BeCuGaSe3 (No. 8) was studied in DFT (PBEsol) (remark: without LO-TO splitting), where its maximum zone-center phonon frequency (no LO-TO splitting) equals 516 cm⁻¹.
Mn4AlC2As (No. 187) was studied in r2SCAN meta-GGA (remark: doubtful; without LO-TO splitting), where its maximum zone-center phonon frequency (no LO-TO splitting) equals 580 cm⁻¹.
Within DFT (PBEsol), MgTiAuAg (F-43m) (remark: without LO-TO splitting) is found to have a maximum zone-center phonon frequency (no LO-TO splitting) of 264 cm⁻¹.
Sr6Zn5Al (Cmmm) was studied in DFT (PBEsol) (remark: without LO-TO splitting), where its maximum zone-center phonon frequency (no LO-TO splitting) equals 176 cm⁻¹.
ZrPtSi2 (No. 63) was studied in MACE-MPA-0 (machine-learned potential) (remark: without LO-TO splitting), where its maximum zone-center phonon frequency (no LO-TO splitting) equals 432 cm⁻¹.
Within PET-MAD-S 1.6 (machine-learned potential), CaZnGa3 (No. 107) (remark: without LO-TO splitting) is found to have a maximum zone-center phonon frequency (no LO-TO splitting) of 240 cm⁻¹.
Within DFT (PBEsol), TaNbMoP3 (No. 8) (remark: without LO-TO splitting) is found to have a maximum zone-center phonon frequency (no LO-TO splitting) of 417 cm⁻¹.
BaYCuSe3 (No. 11) was studied in PET-OMat-S (machine-learned potential) (remark: without LO-TO splitting), where its maximum zone-center phonon frequency (no LO-TO splitting) equals 197 cm⁻¹.
Within MACE-MPA-0 (machine-learned potential), Mn3Fe2Co2 (No. 166) (remark: without LO-TO splitting) is found to have a maximum zone-center phonon frequency (no LO-TO splitting) of 197 cm⁻¹.
ScAuCuGa (No. 216) was studied in PET-OMAD-S (machine-learned potential) (remark: without LO-TO splitting), where its maximum zone-center phonon frequency (no LO-TO splitting) equals 229 cm⁻¹.
TaRhNiCu (I-4m2) was studied in SevenNet-l3i5 (machine-learned potential) (remark: without LO-TO splitting), where its maximum zone-center phonon frequency (no LO-TO splitting) equals 203 cm⁻¹.
BaZnIn (No. 12) was studied in PET-OMat-S (machine-learned potential) (remark: doubtful: it relaxed to a cell whose proportions differ from the given one's by over 8%; without LO-TO splitting), where its maximum zone-center phonon frequency (no LO-TO splitting) equals 135 cm⁻¹.
Co2NiCu (No. 156) was studied in EAM (force field) (remark: without LO-TO splitting), where its maximum zone-center phonon frequency (no LO-TO splitting) equals 306 cm⁻¹.
YScAuAg (No. 216) was studied in DFT (PBEsol) (remark: without LO-TO splitting), where its maximum zone-center phonon frequency (no LO-TO splitting) equals 184 cm⁻¹.
Within EAM (force field), Pd3Cu (P63/mmc) (remark: without LO-TO splitting) is found to have a maximum zone-center phonon frequency (no LO-TO splitting) of 220 cm⁻¹.
Within DFT (PBEsol), ZrCo2P2 (No. 139) (remark: without LO-TO splitting) is found to have a maximum zone-center phonon frequency (no LO-TO splitting) of 486 cm⁻¹.
MnFe4Co (P3m1) was studied in r2SCAN meta-GGA (remark: without LO-TO splitting), where its maximum zone-center phonon frequency (no LO-TO splitting) equals 326 cm⁻¹.
InGa3Al2N6 (No. 157) was studied in PET-MAD-S 1.6 (machine-learned potential) (remark: without LO-TO splitting), where its maximum zone-center phonon frequency (no LO-TO splitting) equals 748 cm⁻¹.
V3Ru2 (No. 123) was studied in DFT (PBEsol) (remark: without LO-TO splitting), where its maximum zone-center phonon frequency (no LO-TO splitting) equals 322 cm⁻¹.
Within DFT (PBEsol), Sr2AuIn3 (Cm) (remark: without LO-TO splitting) is found to have a maximum zone-center phonon frequency (no LO-TO splitting) of 150 cm⁻¹.
Within DFT (PBEsol), Ca3AgIn2 (No. 123) (remark: without LO-TO splitting) is found to have a maximum zone-center phonon frequency (no LO-TO splitting) of 188 cm⁻¹.
Cd2HgZn2S5 (Cm) was studied in Stillinger-Weber (force field) (remark: without LO-TO splitting), where its maximum zone-center phonon frequency (no LO-TO splitting) equals 450 cm⁻¹.
Within PET-OMAD-S (machine-learned potential), AgSnBi (No. 107) (remark: without LO-TO splitting) is found to have a maximum zone-center phonon frequency (no LO-TO splitting) of 112 cm⁻¹.
Ta5Nb2Co6 (No. 166) was studied in DFT (PBEsol) (remark: without LO-TO splitting), where its maximum zone-center phonon frequency (no LO-TO splitting) equals 318 cm⁻¹.